Calculated properties

Calculations on PtSnS4 (space group C2/m, no. 12) with rev-vdW-DF2 yield a bulk modulus of 44 GPa. Calculations on Ti3MoZn2 (space group Cmmm, no. 65) with GGA-PBEsol yield a bulk modulus of 139 GPa. Calculations on Hf4SiGe3 (space group Pm-3m, no. 221) with GGA-PBEsol yield a bulk modulus of 127 GPa. Calculations on Hf2PdP2 (space group P6_3/mmc, no. 194) with MACE-MPA-0 (machine-learned potential) yield a bulk modulus of 182 GPa. Calculations on FrAgSnCl6 (space group P312, no. 149) with r²SCAN yield a bulk modulus of 14 GPa. Calculations on Na2LaSbTeS3 (space group Pm, no. 6) with r²SCAN yield a bulk modulus of 37 GPa. With r²SCAN, we obtain for NbCo3C4 (space group Pm-3m, no. 221) a bulk modulus of 294 GPa. With GGA-PBEsol, we obtain for Sc3Se2S (space group Immm) a bulk modulus of 94 GPa. Calculations on Pt4In (space group I4/m, no. 87) with PET-OMAD-S (machine-learned potential) yield a bulk modulus of 212 GPa. With EAM (force field), we obtain for AgCu5 (space group Amm2, no. 38) a bulk modulus of 134 GPa. Calculations on Mg3Y4Ru2 (space group P2/m, no. 10) with GGA-PBEsol yield a bulk modulus of 50 GPa. Calculations on Ba2SnGe (space group Amm2, no. 38) with MACE-MPA-0 (machine-learned potential) yield a bulk modulus of 33 GPa. With GGA-PBEsol, we obtain for Cd2MnNbO6 (space group C2, no. 5) (remark: not the ground state) a bulk modulus of 154 GPa. Calculations on LiLuS2 (space group I4_1/amd, no. 141) with GGA-PBEsol yield a bulk modulus of 63 GPa. With GGA-PBEsol, we obtain for Ta2PtAl3 (space group P6_3/mmc, no. 194) a bulk modulus of 191 GPa. Calculations on Hf2SnGeO8 (space group I-4m2, no. 119) with MACE-MPA-0+D3(BJ) (machine-learned potential) yield a bulk modulus of 200 GPa. Calculations on HfZrNi4Cu6 (space group Immm, no. 71) with MACE-MPA-0 (machine-learned potential) yield a bulk modulus of 156 GPa. With GGA-PBEsol, we obtain for AgSi2As3 (space group Cc, no. 9) a bulk modulus of 72 GPa. Calculations on CoPt5Ni4 (space group P4/mmm, no. 123) with GGA-PBEsol yield a bulk modulus of 250 GPa. With PET-MAD-S 1.6 (machine-learned potential), we obtain for In4Ga4SeSTe6 (space group Pm, no. 6) a bulk modulus of 38 GPa. With MACE-MPA-0 (machine-learned potential), we obtain for Mo2AlC (space group R3m, no. 160) a bulk modulus of 188 GPa. Calculations on LaAuZn2In (space group I-4m2, no. 119) with SevenNet-l3i5 (machine-learned potential) yield a bulk modulus of 71 GPa. With GGA-PBEsol, we obtain for Ca6TiO8 (space group Fm-3m, no. 225) a bulk modulus of 114 GPa. Calculations on Ti2Ta3NbMo10 (space group Pmmm) with MACE-MPA-0 (machine-learned potential) yield a bulk modulus of 247 GPa. Calculations on K2AcBiTe4 (space group P2/m, no. 10) with r²SCAN yield a bulk modulus of 26 GPa. Calculations on SrMgLaIn (space group P4mm) with GGA-PBEsol yield a bulk modulus of 33 GPa. Calculations on Mn2Fe3Ni2 (space group C2/m, no. 12) with PET-OMat-S (machine-learned potential) (remark: not the ground state) yield a bulk modulus of 80 GPa. Calculations on Ca2Rh2Zn (space group C2/c) with MACE-MPA-0 (machine-learned potential) yield a bulk modulus of 59 GPa. With PET-OMAD-S+D3(BJ) (machine-learned potential), we obtain for InAl2B2As5 (space group R3m, no. 160) a bulk modulus of 81 GPa. Calculations on Fe8Al3 (space group R-3m, no. 166) with GGA-PBEsol yield a bulk modulus of 176 GPa. Calculations on Nb2Co3Cu (space group Ama2, no. 40) with MACE-MPA-0 (machine-learned potential) yield a bulk modulus of 210 GPa. With GGA-PBEsol, we obtain for UN (space group Fm-3m, no. 225) a bulk modulus of 238 GPa. In the lab, UN (Fm-3m) shows a bulk modulus of 200 GPa.